Computed values

[r2SCAN] barium metasilicate (R-3m), -1.5% uniaxial strain along [1-100]: lattice constant a = 5.497 Å, lattice constant c = 19.99 Å, density = 6.036 g/cm³, mean distance to the nearest neighbour = 1.999 Å, shortest distance from Si to its first shell of neighbours = 1.788 Å, longest distance from Si to its first shell of neighbours = 1.865 Å; vs observed: unstrained BaSiO3 (monoclinic): density 4.4 g/cm³
[r2SCAN] PbBaC4N4S4 (C2): volume = 20.4 Å³ per atom
[PBEsol] Ba2Cu2STeSe (Cm): lowest optical phonon at the zone centre (negative if imaginary) = 52.60 cm⁻¹
[PBEsol] delafossite CoPtO2, at 10 GPa: volume = 9.7 Å³ per atom